Computed values

- BeLiSb in F-43m: r2SCAN formation enthalpy -0.2 eV/atom
- sodium iodide (NaI) in R-3m: r2SCAN+rVV10 calculated min. direct gap 4.40 eV; vs experiment: NaI (Fm-3m): band gap 5.9 eV